* Ag3ZnAl6 (space group P-3m1), neutral Ag-on-Zn antisite, 40-atom cell, from the pure elements: DFT-r2SCAN formation energy -0.15 eV
* HgBa2PSb (space group #2), neutral O interstitial, 30-atom cell, from the pure elements: DFT (LDA) (remark: doubtful: it includes the strain energy of another functional's geometry) formation energy -3.29 eV
* Al4Co3Rh (space group #123), neutral Al on the Rh site, 32-atom cell, from the pure elements: SOGGA11 (remark: doubtful: it includes the strain energy of another functional's geometry) formation energy 2.93 eV
* NbHf2S3Te3 (space group #156), neutral native Hf interstitial, 36-atom cell, from the pure elements: MACE-MPA-0 (machine-learned potential) (remark: doubtful: it includes the strain energy of another functional's geometry) formation energy -1.50 eV
* HBiSe2O6, neutral O vacancy (site 5 of 6) in a sheet, 30-atom cell, from the pure elements: MACE-MPA-0 (machine-learned potential) formation energy 2.13 eV
* In3AgTi12 (space group #123), neutral Ag on the In site (site 2 of 2), 32-atom cell, from the pure elements: DFT-PBEsol formation energy 0.87 eV
* Cu3Pd3Mg2 (space group #47), neutral vacant Cu site (next to 4 Cu, 4 Mg and 4 Pd), 32-atom cell, from the pure elements: DFT-PBEsol formation energy 1.05 eV
* HgAg2Se2 (space group #12), neutral native Hg interstitial, 35-atom cell, from the pure elements: DFT-r2SCAN formation energy 0.85 eV
* Nb2ScMgN4 (space group #10), neutral Sc on the Mg site, 32-atom cell, from the pure elements: vdW-DF-C09 (remark: doubtful: it includes the strain energy of another functional's geometry) formation energy -2.41 eV
* HfNbCSn (space group #164), neutral vacant C site (next to 6 Hf), 32-atom cell, from the pure elements: DFT-PBEsol formation energy 3.27 eV
* ZnK2Cs2Sb2 (space group #166), neutral Sb on the Zn site, 28-atom cell, from the pure elements: PET-OMat-S (machine-learned potential) formation energy 0.63 eV
* Hf2NbTe6, neutral Te vacancy (next to 3 Hf) in a sheet, 27-atom cell, from the pure elements: DFT-r2SCAN formation energy 2.31 eV
* Ti4ZrHfN6 (space group #156), neutral Hf on the Ti site (site 1 of 4), 48-atom cell, from the pure elements: MACE-MPA-0 (machine-learned potential) formation energy 0.04 eV
* Al3GaZn4La2 (space group #115), neutral Ga on the Zn site (site 3 of 3), 30-atom cell, from the pure elements: BLYP (remark: doubtful: it includes the strain energy of another functional's geometry) formation energy 0.03 eV
* Ag5Pt3 (space group #123), neutral vacant Pt site (next to 4 Ag and 8 Pt), 32-atom cell, Pt-rich: TM (remark: doubtful: it includes the strain energy of another functional's geometry) formation energy 1.42 eV
* TiPd14Sn (space group P4/mmm), neutral Ti-on-Pd antisite (site 3 of 5), 32-atom cell, from the pure elements: DFT-HSE06 (remark: doubtful: it includes the strain energy of another functional's geometry) formation energy -2.76 eV
* Zn2Ca2SrSi2 (space group #166), neutral native Ca interstitial, 28-atom cell, from the pure elements: DFT-PBEsol formation energy 1.72 eV
* Pd7Pt5 (space group #8), neutral vacant Pd site (site 2 of 7), 36-atom cell, Pd-rich: DFT-HSE06 (remark: doubtful: it includes the strain energy of another functional's geometry) formation energy 1.11 eV
* palladium phosphide sulfide (PdPS) (space group #198), neutral native P interstitial, 24-atom cell, from the pure elements: DFT-HSE06 (remark: doubtful: it includes the strain energy of another functional's geometry) formation energy 2.26 eV
* Pt2BaAs2 (space group #139), neutral Pt on the As site (6-fold site), 30-atom cell, from the pure elements: PET-OMAD-S (machine-learned potential) formation energy 1.33 eV
* HfGe3Si2N8 (space group R3m), neutral N vacancy (next to 3 Ge and 1 Si), 28-atom cell, from the pure elements: PET-OMat-S (machine-learned potential) formation energy 2.73 eV
* nickel (Ni) (space group #225), neutral B interstitial, 27-atom cell, from the pure elements: MACE-MPA-0 (machine-learned potential) formation energy 0.19 eV
* Zn8S3Se5 (space group #160), neutral vacant S site (site 1 of 3), 48-atom cell, from the pure elements: DFT-r2SCAN formation energy 4.09 eV
* NiPd3Si4 (space group #6), neutral Si on the Pd site (site 3 of 3), 32-atom cell, from the pure elements: PET-OMAD-S (machine-learned potential) formation energy 2.30 eV
* HfCu3Cs2F12 (space group #166), neutral native Cs interstitial, 36-atom cell, from the pure elements: DFT-PBEsol (remark: not the ground state) formation energy -2.68 eV
* Al2FeLaO6 (space group #146), neutral Fe on the Al site (site 2 of 2), 40-atom cell, from the pure elements: DFT-PBEsol (remark: not the ground state) formation energy 5.12 eV
* Zn2MnO3 (space group #9), neutral vacant Zn site (site 2 of 2), 36-atom cell, from the pure elements: r²SCAN+rVV10 formation energy 3.52 eV
* Ni5Pt3Ge5Si3 (space group #8), neutral Ni on the Ge site (site 2 of 4), 32-atom cell, from the pure elements: MACE-MPA-0 (machine-learned potential) formation energy 1.26 eV
* Al3In2P2As3 (space group #44), neutral Al on the P site (next to 4 Al), 30-atom cell, from the pure elements: MS-PBEl (remark: doubtful: it includes the strain energy of another functional's geometry) formation energy 3.96 eV
* LuFr3F6 (space group #87), neutral native Lu interstitial, 30-atom cell, from the pure elements: DFT-PBEsol formation energy 3.75 eV
* GaPdF6 (space group #2), neutral vacant Ga site, 32-atom cell, from the pure elements: SOGGA (remark: doubtful: it includes the strain energy of another functional's geometry) formation energy 7.16 eV
* AlInCu2S2Se2 (space group #5), neutral vacant Cu site (site 1 of 2), 32-atom cell, from the pure elements: r²SCAN+D3(BJ) formation energy 0.62 eV